Simulation summary

anatase TiO2 (I4_1/amd) / DFT (PBEsol) / unit-cell parameter a 3.773 angstrom / cell parameter along the c axis 9.564 angstrom; vs measured: a = 3.785, c = 9.513 Å (anatase, powder, diffraction database)
ordered In0.25Ga0.75N (Pmn2_1), Sn_Ga (site 3 of 3), with 8.33% tin / DFT (PBEsol) / unit-cell parameter a 3.285 angstrom / b-axis length 11.46 angstrom / cell parameter along the c axis 5.373 angstrom / mean dopant-site bond length (CN = 4) 2.079 angstrom / relative change in volume per atom 2.800 %